DFT results

We ran a mean-field microkinetic model on RPBE//rev-vdW-DF2 (worse than guessing on published processes) on thermal atomic layer deposition of iridium on Ir(111) with Ir(MeCp)(cod) as precursor and NH3 as co-reactant (doses: 10 Pa for 2 s then 100 Pa for 10 s, with 5 s purges, cod: 1,5-cyclooctadiene) (remark: this model missed its lab check; the model has no sink for the precursor's carbon, so any that stays limits growth; no growth of Ir; that may be false, as this functional puts deposition too far uphill) and found that its net Ir growth per cycle (100 °C) is 0.00 atoms/nm², its net Ir growth per cycle (200 °C) is 0.00 atoms/nm², its net Ir growth per cycle (300 °C) is 0.00 atoms/nm² and its net Ir growth per cycle (400 °C) is 0.00 atoms/nm².